Simulation summary

DFT (PBE) gives the Zr_Hf⁰ defect in ordered Hf0.5Zr0.5C (space group R-3m) (28-atom cell, from the pure elements) a defect formation energy of 0.1 eV.
PET-OMat-S+D3(BJ) (machine-learned potential) gives the V_Si⁰ defect (site 3 of 4) in ordered Sn0.2Si0.8C (space group P3m1) (30-atom cell, from the pure elements) a defect formation energy of 7.2 eV.